LiPbInCl6 (space group P-31c)
functional: r²SCAN shifted to the HSE06 gap + spin-orbit coupling
refractive index extrapolated to infinite wavelength: 1.94
electronic contribution to the dielectric constant: 3.75
refractive index at a wavelength of 589 nm: 2.00
birefringence in the long-wavelength limit: 0.000
birefringence Δn at 589 nm: 0.001
Abbe number Vd: 20

InSiS3 (space group P-31m)
functional: r²SCAN+rVV10 shifted to the HSE06 gap
refractive index extrapolated to infinite wavelength: 2.54
electronic contribution to the dielectric constant: 6.46
refractive index at a wavelength of 589 nm: 2.72
birefringence in the long-wavelength limit: 0.193
birefringence Δn at 589 nm: 0.245
photon energy at which the direct absorption coefficient reaches 1 μm⁻¹: 2.93 eV

KH3P2O6 (space group P2_1/c)
functional: r²SCAN shifted to the HSE06 gap
refractive index extrapolated to infinite wavelength: 1.56
electronic contribution to the dielectric constant: 2.42
refractive index at a wavelength of 589 nm: 1.57
birefringence in the long-wavelength limit: 0.037
birefringence Δn at 589 nm: 0.038
Abbe number Vd: 63

C3H7NO2S (cysteine) (space group P2_1/c)
functional: r²SCAN+rVV10 shifted to the HSE06 gap
refractive index extrapolated to infinite wavelength: 1.64
electronic contribution to the dielectric constant: 2.70
refractive index at a wavelength of 589 nm: 1.66
birefringence in the long-wavelength limit: 0.066
birefringence Δn at 589 nm: 0.070
Abbe number Vd: 48